Simulation summary

With r2SCAN, we obtain for dinickel silicide (Pnma) (Co2Si structure with b < a < c, sheared on the (010) plane in the [001] direction, remaining stresses relaxed to zero) a d(Ni–Ni) (most elongated Ni–Ni bond, shear strain γ = 0%) of 2.688 angstrom, a d(Ni–Ni) (most elongated Ni–Ni bond, shear strain γ = 1.4%) of 2.711 angstrom, a d(Ni–Ni) (most elongated Ni–Ni bond, shear strain γ = 3.5%) of 2.754 angstrom, a d(Ni–Ni) (most elongated Ni–Ni bond, shear strain γ = 7%) of 2.836 angstrom, a d(Ni–Ni) (most elongated Ni–Ni bond, shear strain γ = 10.5%) of 2.953 angstrom and a d(Ni–Ni) (most elongated Ni–Ni bond, shear strain γ = 14%) of 3.088 angstrom.